* a free-standing (101) film of 4 cation layers cut from polar orthorhombic (Pca21) HfO2, polar axis c, 1×2 cell, with 1 × (O²⁻ added on the positive face and O²⁻ taken off on the negative face) per 73 Å² cell: r2SCAN on r2SCAN+rVV10 geometries (remark: not checked against measurements; it may have no barrier to the lower form; only metastable) E$_{surf}$ (mean of both faces) 1.87 J m-2, energy with respect to the bulk monoclinic (P21/c) phase 1121.3 meV per cation, ΔE per added surface charge pair vs. the bare slab (ΔE < 0 is favorable) -0.731 eV, vacuum level difference between the polar faces (positive minus negative) -0.02 eV